CaGeF6 (space group R-3) by r2SCAN -> ΔE$_f$ -3.30 eV atom⁻¹
Ag$_3$NaO$_2$ (space group Ibam) by r2SCAN -> ΔE$_f$ -0.57 eV atom⁻¹
tetragonal strontium ferromolybdate (space group I4/m, no. 87) by r2SCAN+U -> ΔE$_f$ -2.55 eV atom⁻¹
O$_{10}$Sc$_2$Si$_3$Sr (space group P2$_1$/m) by r2SCAN -> ΔE$_f$ -3.39 eV atom⁻¹
Ca$_2$PbTl$_8$ (space group P4/mmm) by r2SCAN -> ΔE$_f$ -0.16 eV atom⁻¹
Bi$_2$O$_5$Sr$_2$ (space group P2$_1$/c) by r2SCAN -> ΔE$_f$ -2.11 eV atom⁻¹
praseodymium chromite (PrCrO$_3$) (space group Pnma) by r2SCAN+U -> ΔE$_f$ -3.13 eV atom⁻¹
BRbS$_2$ (space group R-3c) by r2SCAN+rVV10 -> ΔE$_f$ -1.02 eV atom⁻¹